Calculated properties

| Formula | Space group | Case | Method | Result |
|---|---|---|---|---|
| La2Pt3AuAl4 | P-4m2, #115 | point defect Vac_Au[0], 40-atom simulation cell | DFT-r2SCAN | density of electronic states g(E) within roughly 0.4 eV on either side of the Fermi level 0.641 states/eV per atom |
| Sr3Fe2SnO9 | P-3, #147 | point defect Vac_O[0] (next to 2 Fe), 45-atom simulation cell | DFT-HSE06 | density of electronic states g(E) within roughly 0.4 eV on either side of the Fermi level 0.026 states/eV per atom; spin polarization near E_F 99.90 %; net μ_spin per cell 26 Bohr magnetons; maximum spin magnetic moment on a single atom 3.866 Bohr magnetons |
| WAlC2 | P3m1, #156 | point defect Al_C[0] (next to 1 Al and 3 W), 36-atom simulation cell | HLE17 | density of electronic states g(E) within roughly 0.4 eV on either side of the Fermi level 0.397 states/eV per atom |
| WNi2Ru2 | C2/m, #12 | - | DFT-PBEsol | density of electronic states g(E) within roughly 0.4 eV on either side of the Fermi level 1.079 states/eV per atom; WNi4–WRu4 mixing energy (I4/m endmembers as reference) 48.14 meV atom⁻¹ |